When YTaGa in P4/nmm is calculated with PBEsol, the volume is 21.1 Å³ per atom.